{"compound": "Cd_i in amorphous Si3N4", "system": "q = +2, average of the lowest-energy sites of the cells", "method": "r2SCAN meta-GGA", "remark": "a learned potential made the glass; the guest binds to a flaw of the glass in some cells", "Bader charge on the Cd atom [e]": 1.14, "total magnetic moment [μ_B]": 0.0}
{"compound": "TiN (titanium(III) nitride)", "space_group": "Fm-3m", "system": "cadmium diffusing by the vacancy mechanism, substitutional on the Ti site, paired with V_Ti", "method": "r2SCAN meta-GGA", "QTAIM (Bader) net atomic charge of Cd at the saddle point [e]": 1.11, "transition-state cadmium magnetic moment [μ_B]": 0, "relaxation volume ΔV_rel at the transition state [Å^3]": 10.6, "d_min(Cd-N) at the TS [Å]": 2.18}
{"compound": "Ta2N (tantalum heminitride)", "space_group": "P-31m", "system": "Cd_{i} migration", "method": "r2SCAN meta-GGA", "QTAIM (Bader) net atomic charge of Cd at the saddle point [e]": -0.53, "transition-state cadmium magnetic moment [μ_B]": 0, "relaxation volume ΔV_rel at the transition state [Å^3]": 20.8, "d_min(Cd-Ta) at the TS [Å]": 2.35, "d_min(Cd-N) at the TS [Å]": 2.74}